Simulation summary

Compound; Case; Functional; d_min(Fe–Se), q = -4 [Å]; off-centre displacement of the Fe atom at charge -4 [Å]
2H-MoSe2; substitutional Fe on the Mo site (FeMo); HSE06; 2.49; 0.06